| formula | symmetry | system | theory | remark | ionization energy [eV] | experiment |
|---|---|---|---|---|---|---|
| Ho$_3$TaO$_7$ (101) surface | C222$_1$, No. 20 | - | r2SCAN | 4f levels left out | 6.48 | - |
| Dy(OH)2Cl | P21/m | (001) surface | r2SCAN+rVV10 | 4f levels left out | 7.81 | - |
| rock-salt KI (100) surface | - | - | r2SCAN+rVV10 | - | 5.96 | KI (Fm-3m): ionisation energy = 7 eV (approximate intrinsic photoelectric threshold, photoemission threshold) |